Simulation summary

We ran r2SCAN+U on szmikite (MnSO4·H2O) and found that its average QTAIM atomic volume of Mn is 10.1 Å3, its average QTAIM atomic volume of H is 1.7 Å3, its average QTAIM atomic volume of S is 3.5 Å3 and its average QTAIM atomic volume of O is 15.9 Å3.
We ran r2SCAN on Pd8Al2S (C2/m, no. 12) and found that its first-neighbor distance r(Pd–S) is 2.38 angstrom and its first-neighbor distance r(Pd–Al) is 2.44 angstrom.
We ran r2SCAN on Y2RuPt (P4/mmm, no. 123) and found that its DOS at E_F with SOC is 0.25 per eV per atom and its cohesive energy per atom with spin-orbit coupling (SOC) is 5.68 eV per atom.
When LaCuBN (P4/nmm) is calculated with r2SCAN, the ρλ product along the least favorable axis is 17.2 ×10⁻¹⁶ Ω m².